H substituting for one Ru atom 2.3 Å beneath the stepped Ru(10-15) surface (H at the side of the vacancy, vacancy formation included) was studied in rev-vdW-DF2 (remark: this method missed its lab check on pure metals; metastable, as the impurity lies lower away from the site), where its substitution energy (H taken from gaseous ½ H2, Ru returned to solid Ru) equals 1.99 eV and its segregation energy (from the like site 3.9 Å deep, negative if this site is favored) equals -0.57 eV. a slab model of the tetragonal Hf0.5Zr0.5O2 (100) surface (P42/nmc, free-standing, 8 cation layers) (indexed with a = 3.6 Å, b = 3.6 Å, c = 5.2 Å, alternating Hf/Zr layers, no adsorbates) was studied in HSE06 on r2SCAN+rVV10 geometries (remark: this method missed its lab check; it may have no barrier to the lower form; only metastable; the k-mesh can miss a band edge), where its ionisation energy (from the bulk band edge, mean of both faces) equals 7.90 eV. S-doped cubic BN (F-43m) with 3.12% of the N sites substituted (2.7×10²¹ cm⁻³) (non-SOC calculation, ordered array of neutral impurities, host at its undoped r2SCAN lattice constants) was studied in TASK on r2SCAN geometries (remark: not checked against measurements), where its number of free electrons per dopant equals 1. Within rev-vdW-DF2, an ordered monolayer of the alcohol C8H18O (R-OH → RO* + ½ H2, R = octyl) on uncoated RuAl(110) substrate (areal density 5.32 nm⁻², 2-molecule supercell) (remark: not checked against measurements; r2SCAN+rVV10's magnetism here may be an artefact) is found to have a reaction energy per molecule (from the uncoated surface and the gas, negative if favourable) of -1.62 eV, a reaction energy per area (from the uncoated surface and the gas, negative if favourable) of -8.6 eV/nm² and a work function of the uncoated surface of 4.95 eV. Within r²SCAN, Ta(i) in alpha-aluminium oxide (spin magnetic moments of 2 and 1 μB in charge states +1 and 0, respectively) (remark: such values missed their lab check) is found to have a relaxation energy (charge +1, from the geometry of charge 0) of 1.68 eV, a Huang Rhys factor (charge +1, from the geometry of charge 0) of 45, an effective phonon energy (charge +1, along the +1/0 configuration coordinate) of 31 meV, a relaxation energy (charge 0, from the geometry of charge +1) of 1.33 eV, a Huang Rhys factor (charge 0, from the geometry of charge +1) of 32 and an effective phonon energy (charge 0, along the +1/0 configuration coordinate) of 33 meV. A free-standing 1.14 nm thick (10-10) film of Cu2Al3 (P-3m1) (10 atomic layers, both faces Al-terminated) was studied in PBEsol on rescaled r2SCAN geometries, where its density of states at the Fermi level equals 0.307 states/(eV atom). The mean spectrum of 8 random O atoms in amorphous Ga-Zn oxide (Ga:Zn = 1:1) (defect-free, quenched sample 6, 1 eV broadening, energy scale calibrated to ZnO's measured peak) was studied in LAK with a full core hole on r2SCAN geometries (remark: such values missed their lab check; a learned potential made the glass), where its onset of the O K-edge absorption (where the cross-section reaches 0.25 Mb) equals 532.40 eV, its centroid of the O K-edge absorption (over 528 to 548 eV) equals 538.62 eV and its peak energy of the O K-edge absorption (the only peak) equals 535.1 eV. Ga substituting for Si near the SiO2/Al0.25Ga0.75N interfaces on both polar faces (a-SiO2/Al0.25Ga0.75N(000-1) N-face, interface 2, 5.8 Å into the a-SiO2, site bonded to 4 O) was studied in HSE (remark: one site in one model; includes a wider rearrangement of the stack; involves a charge at which the stack's own anions bond to each other; not converged with the cell's size; this method missed its lab check), where its effective correlation energy U (charge +1) equals 0.32 eV.